First-principles data

| Crystal | Space group | Case | Functional | Minimum optical phonon frequency ω$_{min}$ at the Γ point (imaginary modes negative) [cm⁻¹] |
|---|---|---|---|---|
| Ti3In3Al2 | P-62m | - | DFT-PBEsol | 76.84 |
| V₄InSiC₂ | P6̄m2, No. 187 | - | MACE-MPA-0 (machine-learned potential) | 66.63 |
| tetragonal BeHg$_3$S$_4$ | I$\bar{4}$2m, #121 | - | DFT-r2SCAN | 27.46 |
| monoclinic KMgCuS$_2$ | P2/c, #13 | at 1.5 GPa | DFT-HSE06 | 49.56 |